DFT results

Cd3MgSeTe3 (#6) was studied in HSE06, where its calculated band gap equals 1.51 eV.
Within PBEsol, CaGeO3 perovskite (Pnma) (+0.5% uniaxial strain along [001]) is found to have a static dielectric constant of 19.6. When CaGeO3 (perovskite, Pnma) is measured, the static permittivity is 25 (approximate, decompressed high-pressure phase, infrared reflectivity).
Within MACE-MPA-0+D3(BJ) (machine-learned potential), Bi3SbO2Te4 (#8) is found to have a formation energy of -0.53 eV/atom.
beta-HfMo2O8 (C2/c) (+2% biaxial strain in the (001) plane) was studied in r2SCAN, where its energy relative to the unstrained cell equals 6.148 meV/atom and its mean in-plane stress, positive in tension equals 3.647 GPa.
Sr2N2H (#15) was studied in PET-OMat-S (machine-learned potential), where its formation energy equals -0.58 eV/atom.
Within r²SCAN+SOC, Zn4HfY (#123) is found to have a formation energy of -0.18 eV/atom.
Within MN15, Zr2Pt2GeSn (#160) (in the Ti2Pt2GeSn lattice) is found to have a calculated band gap of 2.67 eV.
SnCa8GeP2 (#139) was studied in r2SCAN, where its lowest optical phonon at the zone centre (negative if imaginary) equals 77.97 cm⁻¹.
PbLaSbO6 (#149) was studied in BLYP, where its shear modulus (Hill average) equals 45.02 GPa, its Young's modulus (Hill average) equals 118.3 GPa, its elastic constant C11 equals 191.5 GPa, its elastic constant C12 equals 98.43 GPa and its elastic constant C13 equals 70.72 GPa.
Within PBEsol, Ir5Ta (#12) is found to have a formation energy of -0.35 eV/atom.
Within rev-vdW-DF2, VCsBr6 (#12) is found to have a volume of 34.8 Å³/atom.
Within RPA@r²SCAN, VNb2TaN4 (#156) is found to have a formation energy of -1.19 eV/atom.
Cd2AlBiO6 (R3) was studied in M11-L, where its mean electron effective mass equals 0.15 m_e.
Ti2Nb2TaN5 (#156) was studied in HSE06 (remark: doubtful: it includes the strain energy of another functional's geometry), where its formation energy equals -1.36 eV/atom.
Within B3LYP+SOC, AlIn6P7 (#160) is found to have a calculated smallest direct gap of 1.794 eV.
cubic gallium(III) nitride was studied in PBEsol, where its highest zone-centre vibration of the computed cell equals 534.3 cm⁻¹.
Within LDA (VWN)+SOC, PtNi2Se6 (#148) is found to have a density of states within about 0.4 eV of the Fermi level of 0.450 states/eV per atom.
W2Ti2C3 (#44) was studied in PET-OMat-S (machine-learned potential) (remark: without LO-TO splitting), where its highest zone-center phonon frequency equals 730 cm-1.
Within LDA, B4As3P (#8) is found to have a formation energy of -0.12 eV/atom.
Within HSE06, ZnIn2S2Se2 (P1) (at 4 GPa) is found to have a longest distance from Se to its first shell of neighbours of 2.564 Å and a change in volume of -9.059 %.
Within MS-B86bl, GaZnTiHf (#119) is found to have a formation energy of -0.37 eV/atom.
CdSr2H6 (#225) (in the Ba2CdH6 lattice) was studied in PBEsol (remark: doubtful), where its mean electronic relative permittivity equals 5.626 and its long-wavelength refractive index (mean over directions) equals 2.372.
Cu2BaTe2 (#164) was studied in DD-r²SCANH, where its calculated smallest direct gap equals 1.658 eV.
Within r2SCAN, zinc telluride ([110]–[001] shear strain: +2.25%) is found to have a mean lattice thermal conductivity at 300 K of 19.08 W/(m K) and a mean lattice thermal conductivity at 300 K with a single isotope of each element of 19.96 W/(m K). In experiments on unstrained ZnTe (F-43m), the thermal conductivity is 0.18 W/(cm K) (300 K, lattice part).